Calculated properties

Formula, Case, Method, Remark, Result
MoO2F2* + SiH3* → MoO2F* + SiH3F* on Mo(110), -, harmonic transition-state theory on optB88-vdW//rev-vdW-DF2, "the same calculation in rev-vdW-DF2 missed its lab check on barriers; only an estimate, as no saddle converged", "common logarithm of the rate constant of the forward reaction in s⁻¹ per site, at 200 °C and unit coverages 6.4; common logarithm of the rate constant of the forward reaction in s⁻¹ per site, at 300 °C and unit coverages 7.5; common logarithm of the rate constant of the forward reaction in s⁻¹ per site, at 400 °C and unit coverages 8.3; log10 of the site-normalized backward rate constant in s⁻¹ at unit coverages, 300 °C 3.9"
AlH3F* + RuOF3* → RuHOF3* + AlH2F* on Ru(0001), -, harmonic transition-state theory on rev-vdW-DF2, "this method missed its lab check on barriers; the path may rise further; only an estimate, as no saddle converged", "common logarithm of the rate constant of the forward reaction in s⁻¹ per site, at 200 °C and unit coverages 2.6; common logarithm of the rate constant of the forward reaction in s⁻¹ per site, at 300 °C and unit coverages 4.4; common logarithm of the rate constant of the forward reaction in s⁻¹ per site, at 400 °C and unit coverages 5.7; log10 of the site-normalized backward rate constant in s⁻¹ at unit coverages, 300 °C 8.2"
Rh(C2H4)2(acac)(a) → Rh(C2H4)2(a) + acac(a) on rhodium(111), acac: acetylacetonate, harmonic transition-state theory on RPBE//rev-vdW-DF2, "it probably has a faster way to split; the reactant is unbound in this method, so this means little", log10 of the rate constant of the forward reaction in s⁻¹ at 200 °C 9.8; log10 of the rate constant of the forward reaction in s⁻¹ at 300 °C 10.5; log10 of the rate constant of the forward reaction in s⁻¹ at 400 °C 11.0
the reaction cyclo[C(CH2CH3)(O)CHCHCHCH]* → (EtCp)* + O* on Ir(211), -, harmonic transition-state theory on r2SCAN+rVV10//rev-vdW-DF2, the same calculation in rev-vdW-DF2 missed its lab check on barriers, "log10 of the rate constant of the forward reaction in s⁻¹ at 200 °C 2.0; log10 of the rate constant of the forward reaction in s⁻¹ at 300 °C 3.9; log10 of the rate constant of the forward reaction in s⁻¹ at 400 °C 5.2; log10 of the site-normalized backward rate constant in s⁻¹ at unit coverages, 300 °C -5.8"
surface decomposition of SiF2CH3* to SiFCH3* + F* on the Si termination of tetragonal-phase MoSi2(112), -, harmonic transition-state theory on r2SCAN+rVV10//rev-vdW-DF2, the same calculation in rev-vdW-DF2 missed its lab check on barriers; no saddle was found on the path, "log10 of the rate constant of the forward reaction in s⁻¹ at 200 °C 9.0; log10 of the rate constant of the forward reaction in s⁻¹ at 300 °C 9.7; log10 of the rate constant of the forward reaction in s⁻¹ at 400 °C 10.2; log10 of the site-normalized backward rate constant in s⁻¹ at unit coverages, 300 °C 8.6"